According to transition-state theory on ωB97M(2)//PBE0-D3(BJ), the gas-phase reaction TeH(NHMe) → Te + MeNH2 (remark: not checked against measurements; the products need a change of spin) has a common logarithm of the unimolecular rate coefficient in the high-pressure limit (s⁻¹), 200 °C of -3.4, a common logarithm of the unimolecular rate coefficient in the high-pressure limit (s⁻¹), 300 °C of -0.5 and a common logarithm of the unimolecular rate coefficient in the high-pressure limit (s⁻¹), 400 °C of 1.5.